Calculated properties

When hexagonal scandium tantalum indium carbide ScTaInC in P-6m2, No. 187 is calculated with r2SCAN meta-GGA, the density of electronic states g(E) within roughly 0.4 eV on either side of the Fermi level is 0.320 states/eV per atom. We ran PBE+D3(BJ) on TaMoSe4 in C2/m and found that its average layer-to-layer distance is 6.278 Å.